Hf (hafnium) (space group Cmcm, #63), (10-10) biaxial strain, ε_∥ = +0.75%
functional: DFT-LDA
density of states within about 0.4 eV of the Fermi level: 0.926 states/eV per atom

SiGe (space group Cm, #8), neutral Ge antisite on the Si site (site 4 of 5), 30-site supercell
functional: DFT (PBE)
theoretical widest gap near the Fermi level: 0.578 eV
theoretical gap between filled and empty levels: 0.578 eV
observed: Si0.5Ge0.5 (alloy, amorphous): optical gap 1.43 eV (film, hydrogenated a-Si,Ge:H, about 50 at.% Ge, magnetron sputtered, Tauc plot)

As2PN5 (space group Cm, #8)
functional: DFT (PBEsol)
volume: 10.6 Å³ per atom

(100)-oriented SrZnPF surface (space group P4/nmm, #129), 8.1 Å slab
functional: DFT (PBE)
mean distance to the nearest neighbour: 2.397 Å
distance between the film's outermost nuclei: 6.337 Å
shortest distance between two atoms: 2.325 Å

FeSiO3 (ferrous metasilicate) (space group C2/c, #15)
functional: DFT (PBE)
lattice constant a: 10.39 Å
lattice constant b: 8.895 Å
lattice constant c: 5.352 Å
density: 3.819 g/cm³
mean distance to the nearest neighbour: 1.714 Å
β of the conventional cell: 111.9 °
observed: FeSiO3 (ferrosilite, orthorhombic, Pbca): density 3.96 g/cm³

(001)-oriented Hf5CN4 surface (space group I4/m, #87), 4.6 Å slab
functional: MACE-MPA-0 (machine-learned potential)
surface energy: 1.52 J/m²

C15 NbCr2 (space group Fd-3m, #227), neutral vacant Cr site, supercell of 24 atoms, under chromium-rich conditions
functional: MACE-MPA-0 (machine-learned potential)
formation energy: 2.72 eV

Bi2Sb4TeSe8, sheet
functional: DFT (PBEsol)
electron affinity: 4.97 eV

Al2O3 (alumina) (space group R-3, #148), (11-20) face, 4.8 Å slab
functional: r2SCAN+D4
electron affinity: 3.10 eV
observed: Al2O3 (amorphous): electron affinity 3 eV

(100)-oriented RhCo surface (space group Pmmn, #59), 6.5 Å slab
functional: optB88-vdW
work function: 4.43 eV

GaAl2Sb3 (space group P3m1)
functional: PBE0@PBE
theoretical band gap: 1.62 eV

ZrTi2 (space group P-6m2, #187)
functional: LDA (VWN)
density of states within about 0.4 eV of the Fermi level: 1.266 states/eV per atom